{"formula": "rock-salt RaSe", "case": "temperature: 300", "xc": "DFT (r2SCAN)", "phonon thermal conductivity κ_ph in the direction where it is highest, from the Boltzmann equation with r2SCAN at 300 K [W/m-K]": 4.82, "isotopically pure average lattice thermal conductivity at 300 K (r2SCAN, BTE) [W/m-K]": 4.84, "Γ_4ph/Γ_total of heat-carrying phonons at 300 K (r2SCAN, BTE) [%]": 13.1, "phonon mean-free-path at a normalised accumulated thermal conductivity of 0.5 at 300 K (Peierls–Boltzmann equation, r²SCAN) [nm]": 40.5, "lattice thermal conductivity κ_a at 300 K from r2SCAN BTE calculations [W/m-K]": 4.82, "lattice thermal conductivity along the b axis at 300 K (BTE, r2SCAN) [W/m-K]": 4.82}
{"formula": "kesterite Cu₂ZnSiTe₄", "case": "temperature: 300", "xc": "DFT (r2SCAN)", "phonon thermal conductivity κ_ph in the direction where it is highest, from the Boltzmann equation with r2SCAN at 300 K [W/m-K]": 7.84, "isotopically pure average lattice thermal conductivity at 300 K (r2SCAN, BTE) [W/m-K]": 8.02, "Γ_4ph/Γ_total of heat-carrying phonons at 300 K (r2SCAN, BTE) [%]": 13.1, "phonon mean-free-path at a normalised accumulated thermal conductivity of 0.5 at 300 K (Peierls–Boltzmann equation, r²SCAN) [nm]": 133.1, "lattice thermal conductivity κ_a at 300 K from r2SCAN BTE calculations [W/m-K]": 7.84, "lattice thermal conductivity along the b axis at 300 K (BTE, r2SCAN) [W/m-K]": 7.84}
{"formula": "BaAu₂SiSe₄", "sg": "No. 23", "xc": "r²SCAN+rVV10", "phonon thermal conductivity κ_ph in the direction where it is highest, from the Boltzmann equation with r2SCAN at 300 K [W/m-K]": 1.62}
{"formula": "Ga₂Si₂O₇", "sg": "No. 14", "xc": "DFT (r2SCAN)", "phonon thermal conductivity κ_ph in the direction where it is highest, from the Boltzmann equation with r2SCAN at 300 K [W/m-K]": 11.45}
{"formula": "orthorhombic CaHfO₃", "sg": "No. 62", "xc": "DFT (r2SCAN)", "phonon thermal conductivity κ_ph in the direction where it is highest, from the Boltzmann equation with r2SCAN at 300 K [W/m-K]": 5.26}
{"formula": "HgCdTe₂", "sg": "No. 122", "case": "temperature: 300", "xc": "DFT (r2SCAN)", "phonon thermal conductivity κ_ph in the direction where it is highest, from the Boltzmann equation with r2SCAN at 300 K [W/m-K]": 0.90, "isotopically pure average lattice thermal conductivity at 300 K (r2SCAN, BTE) [W/m-K]": 0.87, "Γ_4ph/Γ_total of heat-carrying phonons at 300 K (r2SCAN, BTE) [%]": 37.0, "phonon mean-free-path at a normalised accumulated thermal conductivity of 0.5 at 300 K (Peierls–Boltzmann equation, r²SCAN) [nm]": 50.0, "lattice thermal conductivity κ_a at 300 K from r2SCAN BTE calculations [W/m-K]": 0.85, "lattice thermal conductivity along the b axis at 300 K (BTE, r2SCAN) [W/m-K]": 0.85}
{"formula": "Ba₃Ag₂Si₂Te₈", "sg": "No. 122", "case": "temperature: 300", "xc": "r²SCAN+rVV10", "phonon thermal conductivity κ_ph in the direction where it is highest, from the Boltzmann equation with r2SCAN at 300 K [W/m-K]": 0.36, "isotopically pure average lattice thermal conductivity at 300 K (r2SCAN, BTE) [W/m-K]": 0.37, "Γ_4ph/Γ_total of heat-carrying phonons at 300 K (r2SCAN, BTE) [%]": 12.5, "phonon mean-free-path at a normalised accumulated thermal conductivity of 0.5 at 300 K (Peierls–Boltzmann equation, r²SCAN) [nm]": 24.5, "lattice thermal conductivity κ_a at 300 K from r2SCAN BTE calculations [W/m-K]": 0.36, "lattice thermal conductivity along the b axis at 300 K (BTE, r2SCAN) [W/m-K]": 0.36}
{"formula": "RbMoBr₄", "sg": "No. 14", "case": "temperature: 300", "xc": "DFT (r2SCAN)", "remark": "without scattering by spins", "phonon thermal conductivity κ_ph in the direction where it is highest, from the Boltzmann equation with r2SCAN at 300 K [W/m-K]": 0.35, "isotopically pure average lattice thermal conductivity at 300 K (r2SCAN, BTE) [W/m-K]": 0.26, "lattice thermal conductivity κ_a at 300 K from r2SCAN BTE calculations [W/m-K]": 0.20, "lattice thermal conductivity along the b axis at 300 K (BTE, r2SCAN) [W/m-K]": 0.35, "c-axis phonon thermal conductivity κ_ph at T = 300 K (Boltzmann transport equation, r²SCAN meta-GGA) [W/m-K]": 0.18}
{"formula": "Cd3Sb2O8", "sg": "C2/m", "xc": "DFT (r2SCAN)", "phonon thermal conductivity κ_ph in the direction where it is highest, from the Boltzmann equation with r2SCAN at 300 K [W/m-K]": 8.15}
{"formula": "Na₂In₂Bi₂Sb₅As", "sg": "No. 6", "xc": "DFT (r2SCAN)", "phonon thermal conductivity κ_ph in the direction where it is highest, from the Boltzmann equation with r2SCAN at 300 K [W/m-K]": 1.68}
{"formula": "LaGeAsO₆", "sg": "No. 149", "case": "temperature: 300", "xc": "DFT (r2SCAN)", "phonon thermal conductivity κ_ph in the direction where it is highest, from the Boltzmann equation with r2SCAN at 300 K [W/m-K]": 11.31, "isotopically pure average lattice thermal conductivity at 300 K (r2SCAN, BTE) [W/m-K]": 10.16, "Γ_4ph/Γ_total of heat-carrying phonons at 300 K (r2SCAN, BTE) [%]": 4.0, "phonon mean-free-path at a normalised accumulated thermal conductivity of 0.5 at 300 K (Peierls–Boltzmann equation, r²SCAN) [nm]": 23.5, "lattice thermal conductivity κ_a at 300 K from r2SCAN BTE calculations [W/m-K]": 11.31, "lattice thermal conductivity along the b axis at 300 K (BTE, r2SCAN) [W/m-K]": 11.31}
{"formula": "MgZn₂S₃", "sg": "No. 119", "case": "temperature: 300", "xc": "r²SCAN+rVV10", "phonon thermal conductivity κ_ph in the direction where it is highest, from the Boltzmann equation with r2SCAN at 300 K [W/m-K]": 18.78, "isotopically pure average lattice thermal conductivity at 300 K (r2SCAN, BTE) [W/m-K]": 17.51, "Γ_4ph/Γ_total of heat-carrying phonons at 300 K (r2SCAN, BTE) [%]": 10.2, "phonon mean-free-path at a normalised accumulated thermal conductivity of 0.5 at 300 K (Peierls–Boltzmann equation, r²SCAN) [nm]": 217.4, "lattice thermal conductivity κ_a at 300 K from r2SCAN BTE calculations [W/m-K]": 18.78, "lattice thermal conductivity along the b axis at 300 K (BTE, r2SCAN) [W/m-K]": 18.78}
{"formula": "zinc-blende BeS", "sg": "F-43m", "xc": "DFT (r2SCAN)", "phonon thermal conductivity κ_ph in the direction where it is highest, from the Boltzmann equation with r2SCAN at 300 K [W/m-K]": 149.90}
{"formula": "CsZnAlAs₂", "sg": "No. 119", "case": "temperature: 300", "xc": "DFT (r2SCAN)", "phonon thermal conductivity κ_ph in the direction where it is highest, from the Boltzmann equation with r2SCAN at 300 K [W/m-K]": 3.90, "isotopically pure average lattice thermal conductivity at 300 K (r2SCAN, BTE) [W/m-K]": 3.06, "4ph share of heat-carrying phonon scattering at T = 300 K in r2SCAN [%]": 14, "phonon mean-free-path at a normalised accumulated thermal conductivity of 0.5 at 300 K (Peierls–Boltzmann equation, r²SCAN) [nm]": 12.8, "lattice thermal conductivity κ_a at 300 K from r2SCAN BTE calculations [W/m-K]": 3.90, "lattice thermal conductivity along the b axis at 300 K (BTE, r2SCAN) [W/m-K]": 3.90}
{"formula": "Al₂SiTe", "sg": "No. 122", "case": "temperature: 300", "xc": "r²SCAN+rVV10", "phonon thermal conductivity κ_ph in the direction where it is highest, from the Boltzmann equation with r2SCAN at 300 K [W/m-K]": 16.61, "isotopically pure average lattice thermal conductivity at 300 K (r2SCAN, BTE) [W/m-K]": 16.87, "Γ_4ph/Γ_total of heat-carrying phonons at 300 K (r2SCAN, BTE) [%]": 8.2, "phonon mean-free-path at a normalised accumulated thermal conductivity of 0.5 at 300 K (Peierls–Boltzmann equation, r²SCAN) [nm]": 195.3, "lattice thermal conductivity κ_a at 300 K from r2SCAN BTE calculations [W/m-K]": 16.61, "lattice thermal conductivity along the b axis at 300 K (BTE, r2SCAN) [W/m-K]": 16.61}
{"formula": "Co₃AlO₆", "sg": "No. 7", "xc": "DFT (r2SCAN)", "phonon thermal conductivity κ_ph in the direction where it is highest, from the Boltzmann equation with r2SCAN at 300 K [W/m-K]": 68.77}